First-principles data

According to HSE, a Si dangling bond (backed by three Si, a centre of the Pb family) with P in place of the Si near the interface of SiO2/Si0.75Ge0.25(110) interface with the Si0.75Ge0.25 strained to Si (z = 1.0 Å into Si0.75Ge0.25, with z = 0 at interface 1) (remark: one site in one model; not checked against measurements) has a passivation reaction energy (negative if exothermic) exchanging atoms with black P and Si (Fermi level at mid-gap of Si0.75Ge0.25) of -1.56 eV.